Simulation summary

When ordered Ta0.5Nb0.5 (Pmm2) is calculated with hybrid DFT (HSE06), the DOS within ~0.4 eV of E_F is 1.147 states/eV per atom.